{"formula": "amorphous indium-gallium oxide (2:1 In:Ga)", "case": "In atom (neighbours O at 2.11, 2.12, 2.17, 2.19, 2.21 and 2.25 Å; nearest metal In at 3.05 Å; 3.69 Å from the defect) at an O vacancy (charge +2; the missing O was bonded to 2 In and 2 Ga; nearest metals In at 1.8 Å, Ga at 2.1 Å, In at 2.2 Å, Ga at 2.6 Å and Ga at 3.4 Å)", "xc": "LAK on r2SCAN geometries", "remark": "such values missed their lab check, which had only other elements; a learned potential made the glass; includes a lasting rearrangement of the glass", "quadrupole coupling C_Q of ¹¹⁵In [MHz]": 71, "field-gradient asymmetry η": 0.88}
{"formula": "atomic N adsorbed on bare rutile GeO2(110)", "case": "coverage 0.93 per nm²", "xc": "r2SCAN+rVV10", "remark": "not checked against measurements; depends on the slab's thickness", "adsorption energy (negative if bound) [eV]": -1.11, "adsorption energy (against half a free N2 molecule) [eV]": 3.69}
{"formula": "A-type La2O3", "case": "V_O–Al_La, charge -2, spin 1, on the O site with 4 La at a mean 2.39 Å, about C1 symmetry, nucleus: La with 7 O at 2.31 to 2.75 Å, 8.73 Å from the atom with the most spin", "xc": "PBEsol on HSE06 geometries", "remark": "hardly checked against measurements for such a metal; the ground state is unsure; probably depends on the cell's size; the orbital term is left out, and may be large; the isotropic part lacks core polarization", "isotropic ¹³⁹La hyperfine coupling a [MHz]": 13.6, "axial ¹³⁹La hyperfine coupling b (A∥ = a + 2b) [MHz]": -0.29}
{"formula": "rutile TiO2 supercell (24 formula units) containing 1 oxygen vacancy and 2 Sc substituting for Ti", "case": "configuration: lowest energy found, geometry: stress-free, space group: P1, axes: ideal rutile with a ≤ b, single domain, 0 K, fixed strain", "xc": "DFT (LDA)", "remark": "the same calculation in r2SCAN+rVV10 missed its lab check; the cell is polar, so this may be a frozen ferroelectric's response; undoped rutile TiO2 comes out much too soft", "mean static permittivity": 204, "static permittivity along a": 172, "static permittivity along b": 162, "static permittivity along c": 280}
{"formula": "rock-salt AlN co-doped with 16.7 at.% Zn and 16.7 at.% Ge (cation basis)", "case": "stress-free, Al32Zn8Ge8N48 SQS supercell, one configuration", "xc": "DFT (LDA)", "remark": "the same calculation in r2SCAN+rVV10 missed its lab check", "energy relative to the wurtzite phase [meV per formula unit]": 403.9}
{"formula": "amorphous InGaZnO_x (In/Ga/Zn molar ratio 2/3/1)", "case": "O atom (bonded to 1 In, 2 Ga and 1 Zn; 3.81 Å from the defect) at interstitial H (charge -1; as a hydroxyl; nearest metals Ga at 2.5 Å, In at 2.7 Å, In at 2.8 Å, In at 3.0 Å and Ga at 3.0 Å)", "xc": "DFT-r2SCAN", "remark": "not checked against measurements; a learned potential made the glass; it may ionize in a larger cell; metals trap two of the electrons, and in HSE06 such forms are almost never as stable as charge +1; without the cell's charged background, about 0.2 eV higher per unit of positive charge; with the core hole its sign may differ", "initial-state O 1s binding-energy shift (relative to its element's mean in the defect-free film) [eV]": 0.28, "initial-state O 1s binding-energy shift (relative to the same atom without the defect) [eV]": 0.27}
{"formula": "Si dangling bond (backed by two Si and one O) with added NH2 near the interface of La-doped HfO2/SiO2 on Si(001)", "case": "distance from interface 4 0.4 Å, within Si, underside (001) face adjoining SiO2", "xc": "DFT-r2SCAN", "remark": "one site in one model; the site was built around H, so may be tight; a lower structure may be missing; its depth differs with its charge; not checked against measurements", "binding energy (positive if bound) relative to a free NH2 radical (charge 0 before and after) [eV]": 4.37, "binding energy (positive if bound) relative to a free NH2 radical (Fermi level at the VBM of Si) [eV]": 4.37, "binding energy (positive if bound) relative to a free NH2 radical (Fermi level at mid-gap of Si) [eV]": 4.37, "binding energy (positive if bound) relative to a free NH2 radical (Fermi level at the CBM of Si) [eV]": 4.37}
{"formula": "S substituting for Ir at the metastable form of the coincidence interface of IrAl(110) with O-terminated α-quartz SiO2(0001)", "case": "one solute atom per 1.27 nm², matched at 10:6 surface cells, rotated by 0°, SiO2 strained by 1.4% and -0.6%", "xc": "DFT-r2SCAN", "remark": "this method missed its lab check; an idealized interface, with no sites tried inside the SiO2; the partner has distorted; the clean interface may be only metastable; the host has moments that may be an artifact; the fracture surfaces are metastable; the conductor would break within itself first; the bare oxygen-rich face may have a lower form", "Rice-Wang change in the work of separation per solute atom (negative if embrittling) (solute on the IrAl fracture surface) [eV]": -1.56, "change in the work of separation per area (solute on the IrAl fracture surface) [J/m²]": -0.20}
{"formula": "(11-20)-oriented 4H-SiC with its surface capped by H atoms", "case": "reaction AlCH3(g) + H* → AlH(CH3)* (insertion in a surface bond) at a surface Si atom, simulation cell of area 1.07 nm²", "xc": "r2SCAN+rVV10", "remark": "its k-points omit Γ, so the gap may be too wide", "highest occupied level of the slab (before the step, relative to vacuum) [eV]": -5.60, "lowest unoccupied level of the slab (before the step, relative to vacuum) [eV]": -1.64}
{"formula": "aqueous cleavage of the Sn-O bond of Sn(OH)3-OSn(OH)2CH3 (a cluster model of a tin-oxo resist) by OH⁻", "case": "extra explicit H2O: 3, etchant: 1 mol/L, reaction type: hydrolysis", "xc": "B3LYP-D4/C-PCM", "remark": "this method missed its lab check; the metal has fewer neighbors than in many solids, so may react far more easily than its film; the metal may hold too few waters; ωB97M-V's barriers on metals are below measured ones; forms with a further bridge, which can be much lower, were left out", "Gibbs energy rise at 25 °C (between the two points that set ωB97M-V's barrier) [kJ/mol]": 36.0}
{"formula": "cubic diamond (C)", "case": "N_C–As_C, charge +1, spin 1/2, about Cs symmetry, nucleus: C with 4 C at 1.53 to 1.54 Å, 3.71 Å from the atom with the most spin, mean of 2 alike", "xc": "r2SCAN on HSE06 geometries", "remark": "in a test radical the isotropic part was over 25% off the all-electron value", "isotropic ¹³C hyperfine coupling a [MHz]": 14.2, "axial ¹³C hyperfine coupling b (A∥ = a + 2b) [MHz]": 1.39}
{"formula": "amorphous In-Ga oxide (In:Ga = 1:2)", "case": "In atom (bonded to 6 O at 2.09 to 2.58 Å), defect-free, quenched sample 4", "xc": "HSE06 on r2SCAN geometries", "remark": "such values missed their lab check, which had only other elements; a learned potential made the glass", "quadrupole coupling C_Q of ¹¹⁵In [MHz]": 311}
{"formula": "m-HfO2", "case": "Ti_Hf–Si_Hf, charge -1, spin 1/2, about C1 symmetry, nucleus: Hf with 7 O at 2.06 to 2.24 Å, 3.34 Å from the atom with the most spin", "xc": "PBEsol on HSE06 geometries", "net spin on the atom (in its Voronoi cell) [electrons]": 0.003}
{"formula": "c-In2O3", "case": "Ga_In, site 8a, first coordination shell 6 × O, average site–O distance 2.18 Å", "xc": "DFT-HSE06", "remark": "a further charge may be stable", "only stable charge [e]": 0.00}
{"formula": "loss of one H atom from adsorbed CH3CNHCH3 to the Co/Si-terminated CoSi2(110) surface, leaving CH3CNHCH2* and H*", "xc": "harmonic transition-state theory on rev-vdW-DF2", "remark": "this method missed its lab check on barriers", "log10 of the forward rate constant in s⁻¹ (200 °C)": 4.7, "log10 of the forward rate constant in s⁻¹ (300 °C)": 6.1, "log10 of the forward rate constant in s⁻¹ (400 °C)": 7.2, "log10 of the backward rate constant in s⁻¹ (300 °C, per site at unit coverages)": 5.5}
{"formula": "amorphous In-Ga-Zn oxide (In:Ga:Zn = 1:4:1)", "case": "Ga atom (bonded to 5 O at 1.86 to 2.07 Å), defect-free, quenched sample 7", "xc": "DFT-r2SCAN", "remark": "such values missed their lab check; a learned potential made the glass", "quadrupole coupling C_Q of ⁷¹Ga [MHz]": -14.3, "field-gradient asymmetry η": 0.47}
{"formula": "cleavage of CH3NCCH* into CH2NCCH* and H* on the Al/Cu-terminated (101) surface of θ-phase CuAl2", "xc": "r2SCAN+rVV10//rev-vdW-DF2", "remark": "not checked against measurements", "reaction energy (each species adsorbed separately) [eV]": 0.55}
{"formula": "the gas-phase protolysis MoH(CH3O)Cp2 + CH3OH → Mo(CH3O)2Cp2 + H2", "xc": "ωB97M-V//ωB97X-D3(BJ)", "remark": "this method missed its lab check on activation energies", "activation enthalpy at 298 K (from separated reactants, singlet path) [kJ/mol]": 197.1}
{"formula": "β-Si3N4(0001) with 6.0 NH2 and 6.0 NH per nm²", "case": "O atom (in C3NiO3; bonded to C; one of 3 alike) of the adsorbed product of the step Ni(CO)4 → Ni(CO)3* + CO, coverage 0.67 per nm²", "xc": "r2SCAN on r2SCAN+rVV10 geometries", "remark": "the product may have lower forms; less sure, as electrons probably drifted into a level that the hole pulls down", "Bader charge of O (with the core hole, counting its charge) [e]": -0.70, "adsorbate's gain of Bader electrons with the core hole (which overstates the charge transfer)": 0.19}
{"formula": "H-passivated Si(100) (2×1), one H per dimer atom, after 6.8 per nm² of H-to-Cl exchange", "case": "one impact of a neutral 25 eV Ar atom, target at 0 K, bombarded at normal incidence, line of incidence 1.95 Å from Cl (1.9 Å above the surface) and 1.23 Å from Si (2.5 Å deep), depth zero at the highest host atom, negative on the vacuum side", "xc": "r2SCAN molecular dynamics", "remark": "one trajectory, not a mean", "distance from the projectile to its nearest atom (at 670.3 fs) [Å]": 3.98}
{"formula": "AlAs", "sg": "F-43m", "case": "under a constant hydrostatic pressure of 4 GPa, in shear on (111) along [11-2], other stresses relaxed, stress and strain counted from the hydrostatic state", "xc": "RPBE", "remark": "not checked against measurements", "ideal shear strength (first peak of the true stress) [GPa]": 4.78, "engineering shear strain at the peak stress [%]": 31.5}
{"formula": "SnSe2 under ZrSSe (Se-Zr-S from the bottom), AbC AcB-stacked bilayer", "case": "stacking sequence read from the bottom up, capital letters denote anions, lattice-matched by strain", "xc": "optB86b-vdW", "remark": "not checked against measurements", "electrostatic potential step (vacuum above minus below) [mV]": 97.6, "interlayer shear mode of rigid layers [cm-1]": 12.8, "interlayer breathing mode of rigid layers [cm-1]": 30.6}
{"formula": "c-Ge (Fd-3m) containing 1.4×10²¹ Se atoms per cm³ on lattice sites (3.12 at.%)", "case": "neutral dopants on a regular lattice, r2SCAN cell of the dopant-free crystal, SOC off, L valley used for the CBM", "xc": "TASK on r2SCAN geometries", "remark": "not checked against measurements; its carriers are neither clearly free nor bound", "energy of the conduction valley at Γ relative to the band edge (undoped host) [eV]": -0.077, "energy of the conduction valley at 0.81 of the way from Γ to X relative to the band edge (undoped host) [eV]": 0.439}
{"formula": "a regular Hf-O bond near the interface of HfO2 on Si(001)", "case": "1.7 Å into the amorphous HfO2 from interface 1, the upper (001) face of Si against HfO2, total charge 0, reaction: among the atoms of Hf-O + HF, a step that breaks Si-O, O-Hf, O-H and Hf-F and forms Si-F, O-H and O-Hf", "xc": "DFT-HSE06", "remark": "one path at one site in one model; a more direct path may be much lower; not checked against measurements", "energy of the transition state relative to the neutral site alone and HF in the gas [eV]": 1.82}